Calculated properties

crystal  symmetry  theory  remark  result
Y6SnTe2Se3  #12  r2SCAN+rVV10  -  field gradient Vzz (Sn) -1.47 ×10²¹ V/m²; field gradient's asymmetry (Sn) 0.27; field gradient Vzz (Te) 4.43 ×10²¹ V/m²; field gradient's asymmetry (Te) 0.04
SrYNi10  #47  DFT (r2SCAN)  -  magnetisation 0.31 T; spin polarisation at Fermi level -62 %
ScGaO3  #62  DFT (r2SCAN)  -  mean electron mass 2.00 electron masses
ZnIn2Bi  #160  r2SCAN+rVV10  -  absorption of a small sphere in water (400 to 700 nm) 8.9 μm²/μm³; absorption of a small sphere in water (700 to 1350 nm) 2.7 μm²/μm³
Na2PaIrO6  #12  DFT (r2SCAN)  -  electrons per atom (filled shells, O 2p) 4.8; band centre from the Fermi level (filled shells, O 2p) -3.60 eV
Ac4Co3FeO12  #2  r2SCAN+U  -  magnetisation 0.43 T
CaAgGa2  #62  DFT (r2SCAN)  -  bulk modulus 66 GPa
NpI2Br  #12  r2SCAN+rVV10 shifted to the HSE06 gap  -  refractive index at long wavelengths 2.06; electronic permittivity 4.24; refractive index at 589 nm 2.18; birefringence at long wavelengths 0.173; birefringence at 589 nm 0.299; onset of direct absorption at 1 per μm 2.65 eV
zirconium diphosphide  #140  DFT (r2SCAN)  -  mean Bader charge (Zr) 1.81 e; mean Bader charge (P) -0.90 e
BaAg(SeO4)2  P-1  DFT (r2SCAN)  -  hole mass (at 2° from a) 2.4 m_e; hole mass (at 7° from the normal to the ac plane) 13 m_e
CuAuTe4  P2/c  r2SCAN+rVV10  -  elastic constant (C11) 126 GPa; elastic constant (C12) 20.3 GPa; elastic constant (C13) 18.8 GPa; elastic constant (C22) 42.1 GPa; elastic constant (C23) 30.6 GPa; elastic constant (C33) 88.9 GPa
Zr2IrGa3  #194  DFT (r2SCAN)  -  hydrostatic bulk modulus 144 GPa
strontium zinc oxide  #62  DFT (r2SCAN)  -  electron density of states mass 0.34 m_e; effective density of conduction states at 300 K 5.1e+18 per cm³; distance to the next conduction band 1.27 eV; hole mass 2.2 m_e; hole density of states mass 7.0 m_e; effective density of valence states at 300 K 4.7e+20 per cm³
C36H36Fe2O2S2Sn  #1  r2SCAN+rVV10  -  electrons per atom (filled shells, Fe 3d) 6.7; band centre from the valence band top (filled shells, Fe 3d) -0.65 eV; electrons per atom (filled shells, Sn 5s) 1.0; band centre from the valence band top (filled shells, Sn 5s) -7.58 eV; electrons per atom (filled shells, Sn 5p) 1.6; band centre from the valence band top (filled shells, Sn 5p) -2.96 eV
Cu2FeAl  #123  DFT (r2SCAN)  -  wavelength (dip in reflectance) 550 nm; reflectance (dip in reflectance) 60 %
Nd2CoMnO6  P21/c  hybrid DFT (HSE06)  4f moments left out  sizes of the largest moments within atomic spheres (Mn) 2.75 μB; sizes of the largest moments within atomic spheres (Co) 2.56 μB
Y2IrP  Amm2  DFT (r2SCAN)  -  states at the Fermi level per eV per atom of its element (Y 4d) 0.21; states at the Fermi level per eV per atom of its element (Ir 5d) 0.44; states at the Fermi level per eV per atom of its element (P 3p) 0.25
Zr8Fe3Cu  #21  r2SCAN + spin-orbit coupling  -  orbital moments (spins along b, Cu) -0.002 μB; orbital moments (spins along c, Cu) -0.003 μB
Li2Cd2TeO6  C2/m  DFT (r2SCAN)  -  electrons per atom (filled shells, O 2p) 5.2; band centre from the valence band top (filled shells, O 2p) -2.33 eV
Cs2KPaS4  #10  r2SCAN+rVV10  -  electron density of states mass 12 m_e; effective density of conduction states at 300 K 1.1e+21 per cm³; distance to the next conduction band 0.00 eV; hole mass 1.4 m_e; hole density of states mass 1.4 m_e; effective density of valence states at 300 K 4e+19 per cm³
Rb2VBr6  Immm  r2SCAN+U+rVV10  -  net moment 0.11 μB per atom
Rb3Nd2HoTe6  C2/m  r2SCAN+rVV10  -  mean Bader charge (Rb) 0.78 e; mean Bader charge (Nd) 1.79 e; mean Bader charge (Ho) 1.81 e; mean Bader charge (Te) -1.29 e
Sc12Co6In  #204  DFT (r2SCAN)  -  shear modulus 41.5 GPa; Young's modulus 105 GPa; Poisson ratio 0.27; density 4.60 g/cm³; hydrostatic bulk modulus 74.7 GPa; universal anisotropy index 0.00
V5Cr5Ge6  Cm  DFT (r2SCAN)  -  electrons per atom (filled shells, Ge 4p) 3.1; band centre from the Fermi level (filled shells, Ge 4p) -3.93 eV